Calculated properties

With PET-OMat-S (machine-learned potential), we obtain for Hf5TaN6 in No. 10 (remark: without LO-TO splitting) a highest optical phonon frequency at Γ of 531 cm-1.
Calculations on Si5C3 in No. 8 (under biaxial strain of -0.8% in the (001) plane) with DFT (r2SCAN) yield a distance from silicon to the furthest atom in its first coordination sphere of 2.268 Å and a lattice strain perpendicular to the (001) planes of 0.557 %.